{"compound": "hydroxylated (001) surface of monoclinic ZrO2 with 7.5 bridging OH per nm²", "system": "recoil ejection of OH from the surface, surface-normal impulse toward the vacuum on all of OH, linked to the slab by 2 O–Zr bonds, its O located 0.48 Å below the uppermost atom, 1.07 nm² cell at 0 K", "method": "r2SCAN", "mean O–Zr anchoring bond length, pre-kick [Å]": 2.19, "length of the group's internal O-H bond before the kick [Å]": 0.96, "total QTAIM charge of the group prior to recoil [e]": -0.67, "QTAIM charge of the kicked O atom prior to the kick [e]": -1.32, "mean Bader charge ⟨q_Zr⟩ of its bonding partners before the recoil [e]": 2.64}
{"compound": "4H-silicon carbide", "system": "complex formed by a C-on-Si antisite and F on the C site, on a hexagonal Si lattice site and a quasi-cubic C lattice site, total spin moment 1 μB in the +2 charge state and 0 μB in the +1 charge state", "method": "DD-r2SCAN", "remark": "may be a broken-symmetry spin state; one vibration describes it poorly; such barriers missed their lab check, and real ones can be far lower", "Eb (Marcus), hole capture, q = +1 [eV]": 0.74}
{"compound": "ordered ZnSe0.25S0.75", "space_group": "P-43m, cubic", "system": "Y on the Zn site, ordered alloy", "method": "r2SCAN", "closest yttrium–sulfur distance, charge state -1 [Å]": 2.59, "Δr(Y) from the lattice site, q = -1 [Å]": 0.24}
{"compound": "α-quartz SiO2(10-10) with 7.6 vicinal silanols per nm², after adsorbing 3.1 HCl per nm²", "system": "removal of one surface atom as H2O(g), 1.31 nm² slab cell", "method": "RPBE//r2SCAN+rVV10", "remark": "not checked against measurements; an upper bound", "ΔE_removal at the most favorable site found, with any ligands drawn from the surface [eV]": 0.61}
{"compound": "non-crystalline In–Ga–Zn oxide with [In]:[Ga]:[Zn] = 2:3:1", "system": "O atom (bonded to 2 Ga and 1 Zn; 2.64 Å from the defect) at an O vacancy holding two H (charge +2; as one H on metal and a hydroxyl; the missing O was bonded to 1 In, 2 Ga and 1 Zn; nearest metals Ga at 1.8 Å, Ga at 2.3 Å, In at 2.4 Å, Zn at 2.8 Å and Ga at 3.4 Å)", "method": "LAK on r2SCAN geometries", "remark": "such values missed their lab check; a learned potential made the glass", "¹⁷O C_Q [MHz]": 4.45}
{"compound": "SrF2 (strontium fluoride)", "space_group": "Fm-3m, cubic", "system": "C1 (fluorite) structure, fully relaxed tensile deformation in the [100] direction", "method": "r2SCAN", "remark": "past the first instability in r2SCAN", "minimum acoustic wave modulus ρv_min² (17.5% strain in tension) [GPa]": 9.8, "minimum acoustic wave modulus ρv_min² (27.5% strain in tension) [GPa]": -9.8, "minimum acoustic wave modulus ρv_min² (42.5% strain in tension) [GPa]": -32.9}
{"compound": "zinc-blende ZnS", "space_group": "F-43m", "system": "Sc on Zn's site", "method": "r2SCAN", "closest scandium–sulfur distance, charge state 0 [Å]": 2.50, "Δr(Sc) from the lattice site, q = 0 [Å]": 0.05}
{"compound": "θ-Al2O3", "space_group": "C2/m", "system": "Mg on Al's site next to a vacancy of Al, charge -1, spin 3/2, on the Al site with 4 O at a mean 1.77 Å and the Al site with 6 O at a mean 1.93 Å, about Cs symmetry, nucleus: O with 3 Al at 1.93 to 1.97 Å, 8.94 Å from the atom with the most spin", "method": "HSE06", "remark": "the ground state is unsure", "Np↑ − Np↓ in the atom's PAW sphere [electrons]": 0.671}
{"compound": "bilayer of α-In2Se3-type Al2Te3 (fourfold side down) sliding from AbBcA BaAcB to AbBcA CbBaC stacking", "system": "bottom-up stacking notation, uppercase anions", "method": "optB86b-vdW", "remark": "not checked against measurements; rough, as the gap is nearly or fully closed", "change in electrostatic potential difference across the slab (vacuum above minus vacuum below) [mV]": 23.0, "switchable 2D polarization (half the absolute change in out-of-plane dipole moment per unit area) [pC/m]": 0.102}
{"compound": "O-vacancy defect in an a-In-Zn-O film composition of In:Zn = 1:2 (atomic)", "method": "DD-PBE0", "remark": "a learned potential made the glass; not checked against measurements; some of its traps are shallow in r2SCAN, and may ionise in a larger cell", "σ[ε(+2/0)] over samples, each charge at its lowest-energy site [eV]": 0.11}
{"compound": "C (carbon)", "space_group": "Fd-3m, cubic", "system": "substitutional W atom, total spin moment of 0 μB in the -2 charge state and 1 μB in the -3 charge state", "method": "HSE06", "remark": "an unsure charge correction", "configuration-coordinate difference ΔQ between the q = -2 and q = -3 equilibrium geometries [amu^½ Å]": 2.08, "maximum atomic displacement between charge states -2 and -3 [Å]": 0.14}
{"compound": "3R-molybdenum disulphide", "system": "Ba on the Mo site, best-case growth conditions for incorporation, μ_Ba = -4.69 eV and μ_Mo = -2.59 eV with the elemental standard states as zero", "method": "r2SCAN+rVV10 with HSE06 band edges", "remark": "not checked against measurements", "defect formation energy ΔHD,q (q = -1, EF = EV) [eV]": 8.43, "defect formation energy ΔHD,q (q = -2, EF = EV) [eV]": 9.48, "defect formation energy with EF halfway between the VBM and CBM [eV]": 7.72}